| Compound | System | Functional | Remark | E_sol (α-cristobalite in, m-HfO2 out) [eV per Si] |
|---|---|---|---|---|
| a free-standing (111) film of 6 cation layers cut from polar orthorhombic (Pca21) Hf0.5Zr0.5O2 | polar axis c, Hf and Zr in alternate planes, with 1 × (OH⁻ added on the positive face and H⁺ added on the negative face), doped with 1 Si for Hf per 45 Å² cell, dopants in the middle layers | r2SCAN on r2SCAN+rVV10 geometries | not checked against measurements | 2.219 |